amorphous In-Ga-Zn-O (In:Ga:Zn = 3:1:2), O atom (bonded to 2 In and 1 Zn; 3.22 Å from the defect) at an O vacancy (charge 0; the missing O was bonded to 1 In, 1 Ga and 2 Zn; nearest metals Ga at 1.7 Å, Zn at 1.8 Å, Zn at 1.9 Å, In at 2.6 Å and Ga at 3.3 Å) by r²SCAN (remark: not checked against measurements; a learned potential made the glass; with the core hole its sign may differ) => initial-state O 1s binding-energy shift (relative to its element's mean in the defect-free film) -0.69 eV, initial-state O 1s binding-energy shift (relative to the same atom without the defect) 0.03 eV
amorphous InGaZnO4 (cooled at 3 K/ps), O atom (bonded to 3 In and 1 Zn; 3.54 Å from the defect) at an O vacancy holding one H (charge -1; as H on metal; the missing O was bonded to 2 In and 1 Ga; nearest metals Ga at 1.7 Å, In at 1.8 Å, In at 2.2 Å, Ga at 3.3 Å and Zn at 3.5 Å) by r²SCAN (remark: not checked against measurements; a learned potential made the glass; it may ionize in a larger cell; metals trap two of the electrons, and in HSE06 such forms are almost never as stable as charge +1; without the cell's charged background, about 0.2 eV higher per unit of positive charge; with the core hole its sign may differ) => initial-state O 1s binding-energy shift (relative to its element's mean in the defect-free film) -0.09 eV, initial-state O 1s binding-energy shift (relative to the same atom without the defect) -0.24 eV
amorphous indium zinc oxide with an atomic In:Zn ratio of 1:5, O atom (bonded to 4 Zn; 2.92 Å from the defect) at an O vacancy holding one H (charge -1; as H on metal; the missing O was bonded to 4 Zn; nearest metals Zn at 1.8 Å, Zn at 1.9 Å, Zn at 2.2 Å, Zn at 2.8 Å and Zn at 3.4 Å) by r²SCAN (remark: not checked against measurements; a learned potential made the glass; it may ionize in a larger cell; metals trap two of the electrons, and in HSE06 such forms are almost never as stable as charge +1; without the cell's charged background, about 0.2 eV higher per unit of positive charge; with the core hole its sign may differ) => initial-state O 1s binding-energy shift (relative to its element's mean in the defect-free film) 0.06 eV, initial-state O 1s binding-energy shift (relative to the same atom without the defect) 0.00 eV
amorphous In-Ga-Zn oxide (In:Ga:Zn = 1:2:1), O atom (bonded to 1 In, 1 Ga and 1 Zn; 2.58 Å from the defect) at an O vacancy (charge 0; the missing O was bonded to 1 In and 2 Ga; nearest metals In at 1.6 Å, Ga at 1.7 Å, Ga at 2.9 Å, In at 3.1 Å and Zn at 3.4 Å) by r²SCAN (remark: not checked against measurements; a learned potential made the glass; includes a lasting rearrangement of the glass; with the core hole its sign may differ) => initial-state O 1s binding-energy shift (relative to its element's mean in the defect-free film) -0.12 eV, initial-state O 1s binding-energy shift (relative to the same atom without the defect) 0.16 eV
amorphous indium zinc oxide with an atomic In:Zn ratio of 1:1, O atom (of a hydroxyl; neighbours In at 2.16 Å (which has 6 O), In at 2.18 Å (5 O); H at 0.986 Å; 0.99 Å from the defect) at interstitial H (charge -1; as a hydroxyl; nearest metals In at 2.6 Å, In at 2.6 Å, Zn at 2.7 Å, In at 2.7 Å and In at 2.9 Å) by r²SCAN (remark: not checked against measurements; a learned potential made the glass; it may ionize in a larger cell; metals trap two of the electrons, and in HSE06 such forms are almost never as stable as charge +1; without the cell's charged background, about 0.2 eV higher per unit of positive charge; with the core hole its sign may differ) => initial-state O 1s binding-energy shift (relative to its element's mean in the defect-free film) 0.34 eV, initial-state O 1s binding-energy shift (relative to the same atom without the defect) -0.39 eV
amorphous In-Ga-Zn-O (In:Ga:Zn = 1:3:2), O atom (bonded to 2 Ga and 1 Zn; 3.41 Å from the defect) at interstitial H (charge -1; as a hydroxyl; nearest metals Zn at 2.2 Å, Ga at 2.5 Å, Ga at 2.7 Å, In at 2.8 Å and Ga at 3.0 Å) by r²SCAN (remark: not checked against measurements; a learned potential made the glass; it may ionize in a larger cell; metals trap two of the electrons, and in HSE06 such forms are almost never as stable as charge +1; includes a lasting rearrangement of the glass; without the cell's charged background, about 0.2 eV higher per unit of positive charge; with the core hole its sign may differ) => initial-state O 1s binding-energy shift (relative to its element's mean in the defect-free film) -0.26 eV, initial-state O 1s binding-energy shift (relative to the same atom without the defect) 0.19 eV
amorphous In-Ga-Zn-O (In:Ga:Zn = 2:2:1), O atom (bonded to 2 In, 1 Ga and 1 Zn; 3.52 Å from the defect) at interstitial H (charge -1; as a hydroxyl; nearest metals In at 2.6 Å, In at 2.6 Å, In at 2.7 Å, Ga at 2.8 Å and In at 2.8 Å) by r²SCAN (remark: not checked against measurements; a learned potential made the glass; it may ionize in a larger cell; metals trap two of the electrons, and in HSE06 such forms are almost never as stable as charge +1; without the cell's charged background, about 0.2 eV higher per unit of positive charge; with the core hole its sign may differ) => initial-state O 1s binding-energy shift (relative to its element's mean in the defect-free film) 0.22 eV, initial-state O 1s binding-energy shift (relative to the same atom without the defect) 0.08 eV
amorphous In-Ga-Zn-O (In:Ga:Zn = 4:2:3), O atom (neighbours Ga at 1.96 Å (which has 5 O), Ga at 2.10 Å (5 O), In at 2.22 Å (6 O)), quenched structure 1, no defects by r²SCAN (remark: not checked against measurements; a learned potential made the glass) => initial-state O 1s binding-energy shift (relative to its element's mean in the defect-free film) -0.24 eV
amorphous In-Ga-Zn-O (In:Ga:Zn = 3:2:1), O atom (bonded to 2 In, 1 Ga and 1 Zn; 3.76 Å from the defect) at an O vacancy (charge 0; the missing O was bonded to 2 In and 2 Ga; nearest metals In at 2.1 Å, In at 2.1 Å, Ga at 2.1 Å, Ga at 2.4 Å and In at 3.5 Å) by r²SCAN (remark: not checked against measurements; a learned potential made the glass; with the core hole its sign may differ) => initial-state O 1s binding-energy shift (relative to its element's mean in the defect-free film) -0.45 eV, initial-state O 1s binding-energy shift (relative to the same atom without the defect) -0.17 eV
amorphous In-Ga-Zn-O (In:Ga:Zn = 3:1:1), O atom (bonded to 4 In; 2.36 Å from the defect) at an O vacancy (charge +2; the missing O was bonded to 4 In; nearest metals In at 2.4 Å, Ga at 2.4 Å, In at 2.6 Å, In at 2.7 Å and In at 2.7 Å) by r²SCAN (remark: not checked against measurements; a learned potential made the glass; the structure isn't a minimum in HSE06; without the cell's charged background, about 0.2 eV higher per unit of positive charge; with the core hole its sign may differ) => initial-state O 1s binding-energy shift (relative to its element's mean in the defect-free film) 0.72 eV, initial-state O 1s binding-energy shift (relative to the same atom without the defect) 0.69 eV
amorphous In-Ga-Zn-O (In:Ga:Zn = 5:1:6), O atom (bonded to 3 In and 1 Zn; 3.79 Å from the defect) at interstitial H (charge +1; as a hydroxyl; nearest metals Zn at 2.2 Å, Zn at 2.3 Å, Zn at 2.4 Å, In at 2.8 Å and In at 2.9 Å) by r²SCAN (remark: not checked against measurements; a learned potential made the glass; without the cell's charged background, about 0.2 eV higher per unit of positive charge; with the core hole its sign may differ) => initial-state O 1s binding-energy shift (relative to its element's mean in the defect-free film) 0.15 eV, initial-state O 1s binding-energy shift (relative to the same atom without the defect) 0.00 eV
amorphous In-Ga-Zn oxide (In:Ga:Zn = 1:4:1), O atom (bonded to 1 In, 1 Ga and 1 Zn; 2.39 Å from the defect) at an O vacancy (charge +2; the missing O was bonded to 2 In and 1 Ga; nearest metals Ga at 2.2 Å, In at 2.5 Å, In at 2.6 Å, Ga at 3.1 Å and In at 3.4 Å) by r²SCAN (remark: not checked against measurements; a learned potential made the glass; without the cell's charged background, about 0.2 eV higher per unit of positive charge; with the core hole its sign may differ) => initial-state O 1s binding-energy shift (relative to its element's mean in the defect-free film) 0.47 eV, initial-state O 1s binding-energy shift (relative to the same atom without the defect) 0.74 eV
amorphous In-Ga-Zn-O (In:Ga:Zn = 2:1:1), O atom (bonded to 3 In; 3.59 Å from the defect) at an O vacancy (charge 0; the missing O was bonded to 3 In and 1 Zn; nearest metals Zn at 1.8 Å, In at 1.9 Å, In at 2.1 Å, In at 2.2 Å and In at 3.6 Å) by r²SCAN (remark: not checked against measurements; a learned potential made the glass; includes a lasting rearrangement of the glass; with the core hole its sign may differ) => initial-state O 1s binding-energy shift (relative to its element's mean in the defect-free film) -0.48 eV, initial-state O 1s binding-energy shift (relative to the same atom without the defect) -0.15 eV
amorphous In-Ga-Zn-O (In:Ga:Zn = 1:1:4), O atom (bonded to 3 Zn; to 4 Zn without the defect; 1.81 Å from the defect) at interstitial H (charge -1; as a hydroxyl; nearest metals Zn at 2.2 Å, Zn at 2.7 Å, In at 2.7 Å, Zn at 2.7 Å and Zn at 2.8 Å) by r²SCAN (remark: not checked against measurements; a learned potential made the glass; it may ionize in a larger cell; metals trap two of the electrons, and in HSE06 such forms are almost never as stable as charge +1; without the cell's charged background, about 0.2 eV higher per unit of positive charge; with the core hole its sign may differ) => initial-state O 1s binding-energy shift (relative to its element's mean in the defect-free film) -0.52 eV, initial-state O 1s binding-energy shift (relative to the same atom without the defect) -0.81 eV
amorphous In-Ga-Zn oxide (In:Ga:Zn = 2:1:2), O atom (bonded to 1 In, 1 Ga and 1 Zn; 3.71 Å from the defect) at an O vacancy (charge 0; the missing O was bonded to 3 In; nearest metals In at 1.8 Å, In at 1.9 Å, In at 2.5 Å, In at 3.2 Å and Zn at 3.5 Å) by r²SCAN (remark: not checked against measurements; a learned potential made the glass; with the core hole its sign may differ) => initial-state O 1s binding-energy shift (relative to its element's mean in the defect-free film) 0.38 eV, initial-state O 1s binding-energy shift (relative to the same atom without the defect) -0.02 eV